At the r2SCAN+rVV10 level, Cs₂VPoSe₂ (space group C2/m) shows a field gradient Vzz (V) of 6.29 ×10²¹ V/m², a field gradient's asymmetry (V) of 0.61, a quadrupole coupling size (V) of 7.91 MHz, a highest NQR line (V) of 1.63 MHz, a field gradient Vzz (Po) of -18.5 ×10²¹ V/m² and a field gradient's asymmetry (Po) of 0.53.

According to r²SCAN, Gd4Si2O7S3 (space group I41/amd) has a field gradient Vzz (Si) of -2.62 ×10²¹ V/m² and a field gradient's asymmetry (Si) of 0.97.